According to PBEsol on HSE06 geometries, the complex formed by W at the Hf position and Mg at the Hf position in HZO (Pc, #7) (polar orthorhombic phase, Hf and Zr in alternate (001) planes, charge -2, spin 1, about C1 symmetry, nucleus: Zr with 7 O at 2.07 to 2.31 Å, 3.4 Å from the atom with the most spin) has a Voronoi atomic spin population ρ of 0.013 electrons.
According to DD-PBE0 on HSE06 geometries, the complex formed by N at the O position and In at the Hf position in monoclinic hafnium oxide (charge +3, spin 1/2, on the O site with 3 Hf at a mean 2.08 Å, about C1 symmetry, nucleus: Hf with 7 O at 2.03 to 2.31 Å, 3.1 Å from the atom with the most spin) has a Voronoi atomic spin population ρ of 0.009 electrons.
At the r²SCAN on HSE06 geometries level, a substitutional Bi atom in silicon-I (charge 0, spin 1/2, about Td symmetry, nucleus: Bi with 4 Si at 2.63 Å, part of the defect, 2.63 Å from the atom with the most spin) (remark: the cell is far too small for this state) shows a Voronoi atomic spin population ρ of 0.003 electrons.
According to r²SCAN on HSE06 geometries, the complex formed by interstitial C and Sc at the Si position in 4H-silicon carbide (4H polytype, charge -2, spin 1/2, on the quasi-cubic site of Si, about Cs symmetry, nucleus: C with 4 Si at 1.85 to 1.90 Å, 2.89 Å from the atom with the most spin, mean of 2 alike) has a Voronoi atomic spin population ρ of 0.011 electrons.
According to PBEsol on HSE06 geometries, Ca on Y's site in cubic Y2O3 (Ia-3) (charge 0, spin 1/2, on the Y site with 6 O at a mean 2.28 Å, about C1 symmetry, nucleus: Y with 6 O at 2.17 to 2.53 Å, 2.53 Å from the atom with the most spin) (remark: a lower, rearranged state exists) has a Voronoi atomic spin population ρ of -0.003 electrons.
According to HSE, Pd on Zr's site in monoclinic ZrO2 (P21/c) (charge +2, spin 1, about C1 symmetry, nucleus: Pd with 6 O at 1.94 to 2.10 Å, part of the defect, 1.99 Å from the atom with the most spin) (remark: a lower, rearranged state exists) has a Voronoi atomic spin population ρ of 0.060 electrons, a l = 0 projected spin population in the atom's PAW sphere of -0.001 electrons, an atomic p spin population ρ_p (PAW sphere) of -0.004 electrons and a d contribution to the site's PAW-sphere spin magnetisation of 0.065 electrons.